DFT results

At the HSE06 level, W at the Hf position complexed with La at the Hf position in monoclinic HfO2 in No. 14 (charge -1, spin 1, about C1 symmetry, nucleus: W with 7 O at 1.97 to 2.21 Å, part of the defect and with the most spin) (remark: transition-metal guests' couplings missed their lab check; much of the isotropic part may be the PAW potential's error; the PAW potential made test molecules' isotropic parts too large; the orbital term is left out, and may be large; the isotropic part lacks core polarization; in a test radical the isotropic part was over 25% off the all-electron value) shows a ¹⁸³W A-tensor principal component with the smallest absolute value of -159 MHz, a principal ¹⁸³W hyperfine coupling constant (second largest in magnitude) of -178 MHz and a ¹⁸³W principal hyperfine coupling constant of largest magnitude of -198 MHz.